First-principles data

According to HSE06 ΔSCF, an O atom (bonded to 2 Si at 1.62 Å with an angle of 149°; 1.6 Å from the defect's centre; 1.8 Å into the amorphous SiO2 from the interface) at a Si dangling bond (backed by two O and one Si) (charge 0; spin moment 1 μB; 1.4 Å into the amorphous SiO2 from the interface) in a stack of SiO2 on (110) silicon (remark: atoms' shifts narrowly missed their lab check; one small model of the interface; the mean of any spin-split line) has a core-level O 1s binding-energy shift (relative to the mean line inside the amorphous SiO2 without the defect) of -0.80 eV.
According to LAK on r2SCAN geometries, an O atom (bonded to 3 In and 1 Ga at 1.88 to 2.25 Å) in amorphous oxide with a metal composition of In:Ga:Zn = 5:1:3 (defect-free, quenched sample 2) (remark: such values missed their lab check; a learned potential made the glass) has a quadrupole coupling C_Q of ¹⁷O of 2.18 MHz.
According to PBEsol ΔSCF on r2SCAN+rVV10 geometries, an F atom (bonded to Al; accepting 2 H bonds from O) of intact adsorbed AlMe2F on α-cristobalite SiO2(101) with 4.9 single silanols per nm² (coverage 0.61 per nm²) (remark: its lab check passed, but had no case like this) has a core-level F 1s binding energy (from the vacuum level of the adsorbate-free surface, calibrated to one measured line) of 691.15 eV.
According to HSE, the P_{F} defect in sellaite (MgF2) has a distance from the P atom to its nearest neighbour, Mg (charge -2) of 2.30 Å and a displacement of the P atom from the lattice site (charge -2) of 1.13 Å.
At the harmonic transition-state theory on optB88-vdW//rev-vdW-DF2 level, the surface reaction CH4_ads → CH3_ads + H_ads on Ru(0001) with 13.8 × 10¹⁴ cm⁻² of preadsorbed CH (1.02 nm² cell) (remark: the same calculation in rev-vdW-DF2 missed its lab check on clean surfaces' barriers) shows a log10 of the forward rate constant in s⁻¹ (200 °C) of -9.9, a log10 of the forward rate constant in s⁻¹ (300 °C) of -6.4, a log10 of the forward rate constant in s⁻¹ (400 °C) of -4.0, a log10 of the backward rate constant in s⁻¹ (300 °C, per site at unit coverages) of 11.6 and a log10 of the reaction probability per collision from the gas (300 °C, if the layer doesn't block it) of -17.8.
According to r2SCAN+rVV10, the reaction P(SiH3)3(g) + Cl* → P(SiH3)2* + SiH3Cl(g) (exchange with a surface group; the two bonds swap partners) at a surface Si atom on Si(110) surface covered with adsorbed chlorine (1.25 nm² cell) (remark: includes the strain of a crowded layer) has a length of the new P-Si bond in the product of 2.33 Å.
At the HSE level, O at an interstitial site in low-density amorphous InGaZnO4, ρ = 4.75 g cm⁻³ (at a site where it rests at charge 0 as a peroxide ion, with O bonded to Ga at 1.90 Å, In at 2.28 Å, and O bonded to Zn at 2.15 Å, In at 2.25 Å, In at 2.26 Å, Fermi level at the conduction band minimum, against ½O2) (remark: a learned potential made the glass; not checked against measurements, and a related check on crystals missed; one site in one model; includes a lasting rearrangement of the glass) shows a formation energy (charge -2) of -1.36 eV.
According to scalar-relativistic ωB97M-V, a pair of neutral He and Sr atoms in vacuum (lowest electronic state found, classical scattering by the repulsive part of the potential, by centre-of-mass energy) (remark: not checked against measurements) has a momentum-transfer cross section (at 100 eV) of 1.70 Å², a momentum-transfer cross section (at 300 eV) of 0.810 Å², a momentum-transfer cross section (at 1000 eV) of 0.299 Å² and a momentum-transfer cross section (at 3000 eV) of 0.103 Å².
At the r²SCAN level, an In atom (bonded to 5 O; 3.99 Å from the defect) at an O vacancy holding one H (charge +1; as H on metal; the missing O was bonded to 1 In and 2 Ga; nearest metals Ga at 1.7 Å, In at 2.0 Å, Ga at 2.8 Å, Ga at 2.9 Å and Ga at 3.3 Å) in amorphous oxide with a metal composition of In:Ga:Zn = 2:3:1 (remark: not checked against measurements; a learned potential made the glass; without the cell's charged background, about 0.2 eV higher per unit of positive charge; with the core hole its sign may differ) shows an initial-state In 1s binding-energy shift (relative to its element's mean in the defect-free film) of 0.38 eV and an initial-state In 1s binding-energy shift (relative to the same atom without the defect) of -0.09 eV.
According to rev-vdW-DF2, MoH on Mo(321) has a net Bader charge on the adsorbate of -0.44 e, a work function change on adsorption (one adsorbate per 1.11 nm²) of -0.03 eV and a highest harmonic wavenumber of the adsorbate of 1114 cm-1.
According to a collision-limit estimate on PBE0-D3(BJ), the gas-phase reaction GaHI2 → GaHI + I (remark: not checked against measurements) has a log10 of an upper bound on the high-pressure rate constant in s⁻¹ (200 °C) of -15.2, a log10 of an upper bound on the high-pressure rate constant in s⁻¹ (300 °C) of -9.7 and a log10 of an upper bound on the high-pressure rate constant in s⁻¹ (400 °C) of -5.8.
At the HSE06 on r2SCAN+rVV10 geometries level, wurtzite Al0.75Sc0.25N doped with 8.33% B on the cation sites ((0001) film at +2% biaxial strain, one quasi-random Al32Sc12B4N48 cell, lowest unconstrained path found for polarization reversal in 48 formula units) (remark: not checked against measurements) shows a switching barrier of 54.3 meV per formula unit.
According to LAK on r2SCAN geometries, an O atom (bonded to 2 Ga and 2 Zn; 3.55 Å from the defect) at an O vacancy holding one H (charge -1; as H on metal; the missing O was bonded to 2 In and 1 Ga; nearest metals Ga at 1.8 Å, In at 1.8 Å, In at 2.0 Å, Ga at 3.2 Å and Ga at 3.2 Å) in amorphous oxide with a metal composition of In:Ga:Zn = 1:3:2 (remark: such values missed their lab check; a learned potential made the glass; it may ionize in a larger cell; metals trap two of the electrons, and in HSE06 such forms are almost never as stable as charge +1) has a quadrupole coupling C_Q of ¹⁷O of -1.95 MHz.
At the r2SCAN+rVV10 level, a free-standing (100) slab of polar orthorhombic (Pca21) Hf0.5Zr0.5O2 with 8 cation layers (polar axis c, Hf and Zr in alternate planes, with 2 H2O taken up on each face per 26 Å² cell) (remark: not checked against measurements) shows a mean bond length of H2O bound to 1 cation (at the polarization's positive face) of 2.31 Å and a mean Bader charge of H2O bound to 1 cation (at the polarization's positive face) of 0.02 e.
According to HSE, fluorine interstitial in a-Ga2O3 (at a site where it rests at charge -1 as a fluoride ion, with F bonded to Ga at 1.89 Å, Ga at 2.07 Å, Fermi level at the conduction band minimum, against ½F2) (remark: a learned potential made the glass; not checked against measurements; one site in one model) has a formation energy (charge -1) of -3.63 eV.
At the r²SCAN level, chlorine at the coincidence-lattice interface of rhodium (111) with the nitrogen-terminated (111) face of TiN (one solute atom per 1.00 nm², matched at 16:13 surface cells, rotated by 13.9°, TiN strained by -0.4% and -0.4%) (remark: this method missed its lab check; an idealized interface, with no sites tried inside the TiN; the host has moments that may be an artifact) shows a Rice-Wang change in the work of separation per solute atom (negative if embrittling) (solute on the TiN fracture surface) of -3.25 eV and a change in the work of separation per area (solute on the TiN fracture surface) of -0.52 J/m².
According to r2SCAN+rVV10, Sn on B's site beside a vacancy of N in free-standing monolayer h-BN (remark: depends on the cell's size; a lower bound, as the guest's own compounds aren't counted; not checked against measurements) has a formation energy when neutral (B-rich, with Sn from α-Sn) of 5.97 eV and a formation energy when neutral (N-rich, with Sn from α-Sn) of 5.97 eV.
At the LAK ΔSCF on r2SCAN geometries level, an O atom (neighbours Zn at 1.94 Å (which has 5 O), In at 2.12 Å (5 O), In at 2.31 Å (6 O), In at 2.33 Å (6 O)) in amorphous oxide with a metal composition of In:Ga:Zn = 3:1:2 (defect-free, quenched sample 1) (remark: not checked against measurements; a learned potential made the glass) shows a core-level O 1s binding-energy shift (relative to its element's mean in the defect-free film) of 0.21 eV.
According to r²SCAN, the Ni_{Hf} defect in m-HfO2 has a unpaired electrons (charge +2) of 0.0, a unpaired electrons (charge 0) of 0.0, a unpaired electrons (charge -1) of 1, a unpaired electrons (charge -2) of 2, a unpaired electrons (charge -3) of 1 and a unpaired electrons (charge -4) of 0.0.
According to r2SCAN-D4/SMD//B3LYP-D4, the aqueous cleavage of the Si-Si bond of SiH(SiH3)(OH)-SiH3 (a cluster model of silicon) by water (3 further explicit waters, in pure water, associative path) (remark: this method missed its lab check; in ωB97M-V/SMD it lies below a neighboring minimum, so is no barrier from that side) has a Gibbs energy of the first transition state relative to the separated reactants (Si-O forms and 2 H transfers, 25 °C) of 73.1 kJ/mol.
According to ωB97M-V//ωB97X-D3(BJ), gaseous AlOI (name: iodooxoaluminium) (remark: not checked against measurements) has a vertical ionization energy of 9.73 eV, an adiabatic ionization energy of 9.48 eV, a vertical electron affinity of 0.97 eV, an adiabatic electron affinity of 1.78 eV and an anion vertical detachment energy of 2.58 eV.
According to scalar-relativistic LDA, an isolated pair of neutral B and Sb atoms (lowest electronic state found, spin-unrestricted) (remark: unlike r2SCAN's) has a net number of unpaired spins (1.8 Å apart) of 0.00.
At the ωB97M-V/C-PCM//B3LYP-D4 level, the aqueous cleavage of the Ti-N bond of Ti(OH)3-NHTi(OH)3 (a cluster model of the oxidised surface of a nitride of Ti) by Cl⁻ (3 further explicit waters, etchant at 1 mol/L, a path on which the metal first binds the new group) (remark: this method missed its lab check; the change with temperature is unreliable; a lower path may exist; the metal has fewer neighbors than in many solids, so may react far more easily than its film; the metal may hold too few waters; ωB97M-V's barriers on metals are below measured ones; forms with a further bridge, which can be much lower, were left out) shows a log10 of the Eyring rate per bond in s⁻¹ (80 °C, 1 mol/L of etchant) of -4.4.
At the PBEsol ΔSCF on r2SCAN+rVV10 geometries level, a Cl atom (in Cl3Hf; bonded to Hf; one of 3 alike) of the adsorbed product of the step HfCl4 → HfCl3* + Cl* on bare GaAs(110) surface (coverage 0.74 per nm²) (remark: its lab check passed, but had no case like this; the product may have lower forms) shows a core-level Cl 2p3/2 binding energy (from the vacuum level of the adsorbate-free surface, calibrated to one measured line) of 204.70 eV.
At the a mean-field microkinetic model on rev-vdW-DF2 (worse than guessing on published processes) level, thermal ALD of TiAl on Al-terminated γ-TiAl(110) from Ti(N(CH3)2)3Cp, then AlH(CH3)2 (doses: 10 Pa for 2 s then 100 Pa for 10 s, with 5 s purges) (remark: this model missed its lab check; the model has no sink for the precursor's carbon, so any that stays limits growth; no growth of TiAl, with solid TiN favoured; that may be false, as this functional puts deposition too far uphill) shows a net Al growth per cycle (100 °C) of 0.00 atoms/nm² and a net Ti growth per cycle (100 °C) of 0.00 atoms/nm².
At the r2SCAN-D4//ωB97X-D3(BJ) level, gaseous Mo(O)Me⁺ (triplet, cation of: methyloxomolybdenum) (remark: the singlet is spin-contaminated, so the true gap is probably about twice this) shows an electronic energy of the singlet relative to the triplet of 0.23 eV.
According to optB88-vdW//rev-vdW-DF2, CNH2* → CNH* + H* on the Al-terminated RuAl(100) surface (remark: not checked against measurements) has a reaction energy (each species adsorbed separately) of -0.50 eV.
According to r2SCAN+rVV10, one Mo atom on free-standing monolayer 1H-MoSe2 with a vacancy of one Mo and three of its Se neighbours (cut from the upper face) (at the transition state for passing through) (remark: a lower path may be missing) has a height above the sheet's mid-plane of -0.68 Å, a Bader charge of Mo of 0.70 e, a Hirshfeld moment of Mo of 0.45 μB, a net spin moment of 0 μB, a shortest Mo-Se distance of 2.43 Å and a shortest Mo-Mo distance of 2.55 Å.
According to r2SCAN on r2SCAN+rVV10 geometries, an N atom (in C6H17N3Si; bonded to 2 C and Si, and to W of the surface; N-C 1.47 Å, N-Si 1.92 Å, N-surface W 2.20 Å) of reacted SiH(NMe2)3 (split into C6H18N3Si (on W) and H (on W)) on clean W(110) (coverage 0.88 per nm²) (remark: other products may be lower) has a Bader charge of N (ground state) of -1.44 e, a Bader charge of N (with the core hole, counting its charge) of -1.30 e and an adsorbate's gain of Bader electrons with the core hole (which overstates the charge transfer) of 0.71.
According to HSE, an N vacancy near the interface of Si3N4 on the polar faces of GaN (4.0 Å into the amorphous Si3N4 from interface 2, the N face, (000-1), of GaN against Si3N4, at a site bonded to 3 Si) (remark: one site in one model; one charge is only metastable; this method missed its lab check; includes rebonding) has a vertical level above valence band of GaN (charge 0 to +1) of 1.94 eV, a relaxation energy after the vertical transition (charge 0 to +1) of 1.75 eV and a mass-weighted displacement ΔQ between the charge states (+1/0) of 6.5 amu^½ Å.
According to transition-state theory on r2SCAN-D4//PBE0-D3(BJ), the gas-phase reaction Ti(NEt2)4 + HF → TiF(NEt2)3 + HNEt2 (remark: not checked against measurements; the reactants first form a complex; the barrier from the reactants' complex may be much higher; at the collision or kT/h limit) has a log10 of the rate per molecule in s⁻¹ under 100 Pa of the co-reactant (200 °C) of 6.9.
According to RPBE//rev-vdW-DF2, ZrI4 (C2/c, #15) (remark: not checked against measurements; has imaginary modes) has a harmonic free energy of formation at 200 °C (from solid Zr and I2 gas at 1 bar) of -0.620 eV/atom, a harmonic free energy of formation at 300 °C (from solid Zr and I2 gas at 1 bar) of -0.559 eV/atom and a harmonic free energy of formation at 400 °C (from solid Zr and I2 gas at 1 bar) of -0.500 eV/atom.